r2SCAN with HSE06 band edges run on half-Heusler ScNiSb (#216), N substitutional on Sb finished: trap level Et − Ev (0/1-) = 0.02 eV, trap depth Ec − Et (0/1-) = 0.37 eV